{"formula": "C", "sg": "Fd-3m", "case": "Tc on C's site, charge +1, spin 1, about Td symmetry, nucleus: Tc with 12 C at 1.84 to 2.58 Å, part of the defect and with the most spin", "xc": "HSE06", "remark": "transition-metal guests' couplings missed their lab check; the orbital term is left out, and may be large", "smallest-magnitude principal component of the technetium-99 hyperfine interaction [MHz]": -193, "⁹⁹Tc principal hyperfine coupling constant of intermediate magnitude [MHz]": -193, "⁹⁹Tc HFC tensor principal component (largest in magnitude) [MHz]": -193, "core-electron part of the hyperfine constant A_iso(⁹⁹Tc) [MHz]": -69.3}